Calculated properties

Q: What does BLYP give for the (110) surface of MnCoPdNi (space group Pmm2) (8.5 Å film)?
A: The density of electronic states g(E) within roughly 0.2 eV on either side of the Fermi level is 0.925 states/eV per atom, the spin polarization P close to the Fermi level is -56.15 % and the max. atomic spin moment ms is 3.775 μ_B.

Q: What does optB88-vdW give for I replacing Te (I_{Te}) in trigonal MoSTe (space group P-3m1) (25% I-doped, at a (0001) biaxial strain of -0.8% (ordered structure's axes))?
A: The calculated electronic gap between occupied and empty levels is 0.000 eV.